Computed values

formula & space group & system & method & density of states within about 0.2 eV of the Fermi level [states/eV per atom] \\
\hline
Pt3SSe5 & P3m1 & - & r2SCAN+rVV10 & 0.156 \\
monoclinic Ni$_{3}$Sn$_{2}$Sb$_{2}$ & C2/m, no. 12 & (100)-plane biaxial strain: +2% & revTPSS & 0.432 \\